formula; case; theory; remark; reactive adsorption energy from the gas (negative if exothermic) [eV]
SiH3 on the 2×1 reconstructed Si(100) surface terminated by one Cl per dimer atom; coverage 0.85 per nm², reacted: SiH3Cl (with Cl from the surface, unbound); r²SCAN+rVV10; "not checked against measurements; other products may be lower"; -0.77
HF adsorbed on bare β-Si3N4(10-10); coverage 0.76 per nm², reacted: split into F (on Si) and H (on N), 1 F-H bond opened; ωB97M-V//r²SCAN+rVV10; "not checked against measurements; other products may be lower"; -4.79
CF2 adsorbed on dried amorphous SiO2, with strained, exposed Si and 1.4 free OH per nm²; coverage 0.69 per nm², reacted: its C on 1 O and 1 Si, inserted into a surface bond, and in the surface 1 Si-O bond opened; rev-vdW-DF2//r²SCAN+rVV10; "the same calculation in r2SCAN+rVV10 missed its lab check; one small patch, and a learned potential made the glass; the surface is metastable, as it has a lower form; other products may be lower"; -2.63
SiH3Cl on the bare RuAl(110) surface; coverage 1.00 per nm², reacted: split into SiH (on Ru), 2 × H (on Ru) and Cl (on Al and Ru), 2 Si-H and 1 Si-Cl bonds opened; RPBE; "the same calculation in r2SCAN+rVV10 missed its lab check; other products may be lower"; -2.79
TMA/Ru(10-10) (clean surface); coverage 1.09 per nm², reacted: split into AlCH3 (on Ru) and 2 × CH3 (on Ru), 2 Al-C bonds opened; vdW-DF2; "the same calculation in r2SCAN+rVV10 missed its lab check; counts from the monomer, though the vapour can be largely dimers; other products may be lower"; -2.08
adsorbed O2 on the clean (001) surface of C54-TiSi2; coverage 0.64 per nm², reacted: split into 2 × O (on Si and Ti), 1 O-O bond opened; r²SCAN+rVV10; "not checked against measurements; the thin slab distorts; the surface is metastable, as it has a lower form; other products may be lower"; -8.28
atomic H adsorbed on TiN(111), with a full layer of O in the places of the next N, and H on one O in three; coverage 1.08 per nm², reacted: H2 (with H from the surface, unbound); RPBE; "not checked against measurements; an idealized termination; other products may be lower"; -2.56
Ti(NMe2)4 adsorbed on bare amorphous InGaZnO4; coverage 0.86 per nm², reacted: split into TiC6H18N3 (on O and Zn) and C2H6N (on Ga), 1 Ti-N bond opened; r²SCAN+rVV10; "not checked against measurements; one small patch, and a learned potential made the glass; other products may be lower"; -3.96
TiCl4 on the clean rutile TiO2(110) surface; coverage 0.87 per nm², reacted: split into TiCl2 (on O) and 2 × Cl (on Ti), 2 Ti-Cl bonds opened; HSE06-D3//r²SCAN+rVV10; "not checked against measurements; depends on the slab's thickness; other products may be lower"; -2.43
hexafluorobutadiene adsorbed on Ge(100)-(2×1), with one H on each dimer atom; coverage 0.78 per nm², reacted: C4HF6 (with H from the surface, on Ge), 1 C-F bond opened and 1 C-F bond formed; RPBE-D3//r²SCAN+rVV10; "not checked against measurements; other products may be lower"; -1.95
F2 adsorbed on bare Ti(0001); coverage 0.84 per nm², reacted: split into 2 × F (on Ti), 1 F-F bond opened; vdW-DF2; the same calculation in r2SCAN+rVV10 missed its lab check; -11.24
HCl adsorbed on bare Si0.5Ge0.5(100), with buckled dimers (p(2×2)); coverage 0.82 per nm², reacted: split into Cl (on Si) and H (on Ge), 1 Cl-H bond opened; HSE06-D3//r²SCAN+rVV10; "the same calculation in r2SCAN+rVV10 missed its lab check; one random arrangement of the alloy; other products may be lower"; -2.39